We ran TASK on the (100) face of CaSbSr (I4/mmm) (slab thickness = 9.7 Å) and found that its conduction band minimum below the vacuum level is 1.77 eV.
When sodium incorporated on the strontium sublattice (Na_Sr) in AlO6RuSr2 (Fm-3m) (substitution level 1/8) is calculated with DFT (r2SCAN) (remark: not the ground state), the net magnetic moment of the simulation cell (spin only) is 11 μ_B and the largest on-site spin moment is 1.813 μ_B.
When the (010) face of Cs2Sb (Pnma) (slab thickness = 9.5 Å) is calculated with r²SCAN+D3(BJ)-ATM, the surface energy per unit area is 0.32 J/m^2.
When the (100) face of Au2NSr4 (I4/mmm) (slab thickness = 7.6 Å) is calculated with HISS, the WF is 2.49 eV.
When AlCoCu (P-62m) is calculated with mBEEF, the electronic DOS in a window of about ±0.4 eV centered on the Fermi energy is 0.459 states/eV per atom, the spin polarization around the Fermi energy is -17.60 % and the largest on-site spin moment is 1.475 μ_B.
When the (001) face of Ba2Cu4Zn5 (C2/m) (slab thickness = 6.2 Å) is calculated with DFT (r2SCAN), the WF is 2.92 eV.
We ran mBEEF on the (10-10) face of In3NiSn2Y3 (P-62m) (slab thickness = 19.5 Å) and found that its electronic DOS in a window of about ±0.2 eV centered on the Fermi energy is 0.490 states/eV per atom.
We ran DFT-PBEsol on the (100) surface of Ta4Ir (I4/m) (7.1 Å film) and found that its electronic DOS in a window of about ±0.2 eV centered on the Fermi energy is 0.929 states/eV per atom.